Simulation summary

LDA (VWN) run on SnPbGe₂ in #115 finished: mean density of states in a window of roughly ±0.2 eV centred on EF = 0.117 states/eV per atom
LDA+U run on Cu₂CdSiO₄ in #164 finished: mean density of states in a window of roughly ±0.2 eV centred on EF = 0.351 states/eV per atom
DFT (PBE) run on PdPtGe in Pm, -1.6% biaxial strain in the (010) plane finished: mean density of states in a window of roughly ±0.2 eV centred on EF = 0.243 states/eV per atom, strain energy = 2.528 meV atom⁻¹, average in-plane stress (tensile positive) = -1.805 GPa
DFT (PBEsol) run on HfWSe2Te2 in P2/m (remark: doubtful: it relaxed to a cell whose proportions differ from the given one's by over 8%) finished: mean density of states in a window of roughly ±0.2 eV centred on EF = 0.576 states/eV per atom
r2SCAN meta-GGA run on Ta₂NbPC₂ in #6, at the lattice parameters of Ta₂NbPN₂ finished: mean density of states in a window of roughly ±0.2 eV centred on EF = 0.540 states/eV per atom
DFT (PBEsol) run on Mn₂CoNiSb₂ in #160, at p = 3 GPa finished: mean density of states in a window of roughly ±0.2 eV centred on EF = 0.343 states/eV per atom, spin polarization ratio near the Fermi energy = 98.81 %, highest spin moment of any atom = 3.358 μB
RPBE run on HfTi₂Ta₂N₅ in #160 (remark: doubtful) finished: mean density of states in a window of roughly ±0.2 eV centred on EF = 0.369 states/eV per atom
MS2 run on AgCdSb in #216 finished: mean density of states in a window of roughly ±0.2 eV centred on EF = 0.295 states/eV per atom, average band velocity magnitude at EF = 9.170 10⁵ m/s